Within r²SCAN, vacancy-trapped iodine in Pd (space group Fm-3m) (equilibrium vacancies, 1 bar I2, compound formation excluded) (remark: not checked against measurements; run without spin, though r2SCAN would give the crystal moments) is found to have a log10 of the solubility in I atoms per host atom (100 °C) of -12.1, a log10 of the solubility in I atoms per host atom (400 °C) of -8.6 and a log10 of the solubility in I atoms per host atom (800 °C) of -6.9.